Computed values

| Formula | Space group | System | Method | Remark | Result |
|---|---|---|---|---|---|
| monoclinic HfO$_{2}$ | - | Y$_{Hf}$–Sn$_{Hf}$ complex, most stable configuration of each charge state | HSE06 | the supercell may bias an open shell's anisotropy; not checked against measurements | minimum principal component of the elastic dipole tensor for q = 0 (positive = expansive) 6.5 eV; P$_{2}$ (q = 0), elastic dipole tensor eigenvalue with P$_{1}$ ≤ P$_{2}$ ≤ P$_{3}$ (positive for expansion) 13.2 eV; largest principal value of the elastic dipole tensor in charge state 0 (positive for lattice expansion) 16.3 eV |
| 4H-SiC | - | C$_{i}$–C$_{i}$ complex, most stable configuration of each charge state | DD-r²SCAN | not checked against measurements | min eig(P$_{ij}$), elastic dipole tensor, q = +2, E$_{F}$ − E$_{VBM}$ = 0 (positive for expansion) 6.0 eV; intermediate principal double-force moment of the defect (elastic dipole, positive = expansive), charge +2, Fermi level at the top of the valence band 21.9 eV; largest principal value of the elastic dipole tensor in charge state +2 with the Fermi level at the VBM (positive for lattice expansion) 57.6 eV |
| sapphire (Al$_{2}$O$_{3}$) | - | Ca$_{Al}$–C$_{Al}$ complex, most stable configuration of each charge state | HSE06 | not checked against measurements | minimum principal component of the elastic dipole tensor for q = 0 (positive = expansive) 16.3 eV; P$_{2}$ (q = 0), elastic dipole tensor eigenvalue with P$_{1}$ ≤ P$_{2}$ ≤ P$_{3}$ (positive for expansion) 23.6 eV; largest principal value of the elastic dipole tensor in charge state 0 (positive for lattice expansion) 24.7 eV |
| beta-Ga2O3 | C2/m | Hf on Ga's site next to Li on Ga's site, in its lowest form at each charge | DD-r²SCAN | the supercell may bias an open shell's anisotropy; not checked against measurements | min eig(P$_{ij}$), elastic dipole tensor, q = +1, E$_{F}$ − E$_{VBM}$ = 0 (positive for expansion) 11.2 eV; intermediate principal double-force moment of the defect (elastic dipole, positive = expansive), charge +1, Fermi level at the top of the valence band 12.5 eV; largest principal value of the elastic dipole tensor in charge state +1 with the Fermi level at the VBM (positive for lattice expansion) 13.9 eV |